Computed values

Compound; Symmetry; System; Method; Theoretical smallest valence-to-conduction band gap at the same k-point [eV]
ordered Zr0.5Hf0.5O2; P-4m2, tetragonal; biaxial ε∥ = +1%, (001) plane; PBEsol; 4.141
ThPdSn; F-43m, cubic; -; WC; 0.456